Computed values

MoWSe3Te (P3m1), neutral vacant molybdenum site (VMo) (next to 6 Se), vs. pure elements, 36 atoms/cell by PET-OMat-S+D3(BJ) (machine-learned potential) -> E_form 4.69 eV
AgLiO (P-42m), neutral vacant oxygen site (VO) (next to 2 Ag and 2 Li), vs. pure elements, 24 atoms/cell by DFT-PBE -> E_form 2.59 eV
Zn6SSe5 (P3m1), neutral vacant selenium site (VSe) (site 5 of 5), vs. pure elements, 36 atoms/cell by PET-OMAD-S (machine-learned potential) -> E_form 3.44 eV
GaS (R-3m), neutral vacant gallium site (VGa), S-rich chemical potentials, 52 atoms per supercell, biaxial ε∥ = +2.4% in (0001) by r2SCAN+D4 (remark: doubtful: it includes the strain energy of another functional's geometry) -> E_form 1.24 eV
half-Heusler LiMgBi (F-43m), neutral Mg vacancy, 24-atom cell, from the pure elements by DFT-PBEsol -> E_form 1.97 eV
ordered Ge1.5Si1.5N4 (P-6), neutral vacant nitrogen site (VN) (next to 3 Si), vs. pure elements, 28 atoms/cell by DFT (r2SCAN) (remark: doubtful: it includes the strain energy of another functional's geometry) -> E_form 6.24 eV
TiPbBa2O6 (Fm-3m), neutral vacant oxygen site (VO), vs. pure elements, 30 atoms/cell by SevenNet-l3i5 (machine-learned potential) -> E_form 2.38 eV
wurtzite AlN (P63mc), neutral Al interstitial, 48-atom cell, N-rich by DFT-PBEsol -> E_form 12.26 eV
NbTa3Hf2N6 (P-6m2), neutral antisite niobium on the hafnium sublattice (NbHf), vs. pure elements, 48 atoms/cell by PET-OMat-S (machine-learned potential) -> E_form 1.32 eV
Ti2HfC3 (P-3m1), neutral vacant titanium site (VTi), vs. pure elements, 24 atoms/cell by DFT (r2SCAN) -> E_form 9.57 eV
WMo3S4Se4 (P3m1), neutral Mo vacancy (site 1 of 3), 36-atom cell, from the pure elements by r2SCAN+D3(BJ) -> E_form 6.08 eV
Pt6InSb (P4/mmm), neutral In vacancy, 32-atom cell, from the pure elements by MACE-MPA-0 (machine-learned potential) -> E_form 2.31 eV
rutile GeO2, neutral vacant oxygen site (VO), Ge-rich environment, 48 atoms per supercell by DFT-PBEsol -> E_form 1.98 eV
SnMgO2 (Pm), neutral vacant magnesium site (VMg) (site 2 of 3), vs. pure elements, 24 atoms/cell by MACE-MPA-0 (machine-learned potential) (remark: doubtful: it includes the strain energy of another functional's geometry) -> E_form 4.13 eV
Pb2Ir2O7 pyrochlore, neutral vacant iridium site (VIr), vs. pure elements, 44 atoms/cell by MACE-MPA-0 (machine-learned potential) -> E_form 3.44 eV
Bi3La5 (P6_3/mcm), neutral boron interstitial defect (B_i), La-rich environment, 32 atoms per supercell by DFT-PBEsol (remark: doubtful: it includes the strain energy of another functional's geometry) -> E_form 0.19 eV
MoSeTe (P-3m1), neutral Te-on-Se antisite, under +1.2% of biaxial strain in the (0001) plane (on the ordered crystal's own axes), 24-atom cell, from the pure elements by DFT (LDA) -> E_form 0.51 eV
TaWSi4 (Cmmm), neutral Si vacancy (next to 5 Si, 3 Ta and 2 W), 36-atom cell, from the pure elements by DFT (r2SCAN) -> E_form 3.04 eV
WTa7 (Im-3m), neutral vacant tungsten site (VW), Ta-rich environment, 32 atoms per supercell by PET-OMAD-S (machine-learned potential) -> E_form 3.06 eV
TaNbW2C4 (P3m1), neutral Nb-on-Ta antisite, 32-atom cell, from the pure elements by AM05 (remark: doubtful: it includes the strain energy of another functional's geometry) -> E_form 0.22 eV
ordered Ge0.25Si0.75O2 (Cmmm), neutral fluorine interstitial defect (F_i), vs. pure elements, 24 atoms/cell by SevenNet-l3i5 (machine-learned potential) -> E_form 3.83 eV
ordered Hf0.5Zr0.5O2 (Pc), neutral vacant zirconium site (VZr), vs. pure elements, 24 atoms/cell by MACE-MPA-0+D3(BJ) (machine-learned potential) -> E_form 15.68 eV
Al2InN3 (Cmc2_1), neutral vacant nitrogen site (VN) (next to 3 Al and 1 In), vs. pure elements, 24 atoms/cell by DFT-PBEsol (remark: doubtful: it relaxed to a cell whose proportions differ from the given one's by over 8%) -> E_form 4.44 eV
cubic Laves phase Ir2Y, neutral vacant iridium site (VIr), Ir-rich environment, 24 atoms per supercell by DFT (LDA) (remark: doubtful: it includes the strain energy of another functional's geometry) -> E_form 2.93 eV
SnCdNa2 (P6_3/mmc), neutral vacant sodium site (VNa), vs. pure elements, 32 atoms/cell by PET-MAD-S 1.6 (machine-learned potential) -> E_form 0.78 eV
ordered Ge0.3Si0.7 (P1), neutral hydrogen interstitial defect (H_i), Ge-rich environment, 30 atoms per supercell by PET-OMAD-S (machine-learned potential) -> E_form 1.24 eV
W2Mo2SSe7 (Cm), neutral S-on-Se antisite (site 5 of 7), 24-atom cell, from the pure elements by PBE+D3(BJ) -> E_form -0.51 eV
Li2HfF6 (P-31m), neutral Li vacancy, 27-atom cell, from the pure elements by MACE-MPA-0 (machine-learned potential) -> E_form 5.58 eV
fluorite-type LuH2, neutral hydrogen self-interstitial (H_i), H-rich environment, 24 atoms per supercell by PBE+D3(BJ) (remark: doubtful: it includes the strain energy of another functional's geometry) -> E_form -0.29 eV
Zn4Mg2S3Te3 (P3m1), neutral antisite sulfur on the tellurium sublattice (STe) (site 2 of 3), vs. pure elements, 36 atoms/cell by PET-OMat-S (machine-learned potential) -> E_form -0.76 eV
AlGa3Mg2O8 (Cm), neutral vacant oxygen site (VO) (site 6 of 6), vs. pure elements, 28 atoms/cell by DFT-PBE -> E_form 4.49 eV
BiScO2Te (Fmm2), neutral vacant scandium site (VSc), -2% biaxial strain in the (110) plane of the ordered structure, 25-atom supercell, referenced to the pure elements by DFT-PBEsol -> E_form 7.27 eV